DFT results

1. interstitial H near the interface of Al2O3 on cation-terminated In0.5Ga0.5As(001), 5.1 Å into the amorphous Al2O3 from interface 1, the upper cation-terminated (001) face of In0.5Ga0.5As against Al2O3, bonded to 1 O at charge +1, bonded to 2 Al at charge -1: r2SCAN (remark: one site in one model; one charge is only metastable; includes a wider rearrangement of the stack; the same calculation in HSE06 missed its lab check) Fermi level position above the In0.5Ga0.5As VBM where the stable charge state changes between +1 and -1 1.90 eV